DFT results

With LDA, we obtain for a (100)-oriented film of CsCdAs (slab thickness of about 9 Å, surface indexed in the ordered cell) an ionization potential of 2.79 eV.

With HSEsol, we obtain for a freestanding sheet of MnPt2Se6 (space group C2/m) (1 monolayer) an ionization potential of 5.73 eV.

With r2SCAN, we obtain for a (110) slab of Fe2Nb2O7 (space group C2/m) (t_film = 10.0 Å) an ionization potential of 4.77 eV.

With BEEF-vdW, we obtain for the (001) surface of RbSbO2 (space group C2/c) (4.7 Å film) an ionization potential of 4.62 eV.

Calculations on a (100) slab of AgVF6 (space group C2/m) (t_film = 11.8 Å) with PBEsol yield an ionization potential of 7.44 eV.

Calculations on a (100) slab of ZnTe (space group P42/mnm) (t_film = 7.4 Å) with r²SCAN+SOC yield an ionization potential of 5.15 eV. As measured, ZnTe (F-43m) has an ionisation energy of 5.79 eV.

With HSE06, we obtain for a (11-20) slab of Cd3Hg2STe4 (space group R3m) (t_film = 4.5 Å) an ionization potential of 5.79 eV.

With HISS, we obtain for a (010) slab of Ba5Bi2O2 (space group C2/m) (t_film = 5.5 Å) an ionization potential of 1.96 eV.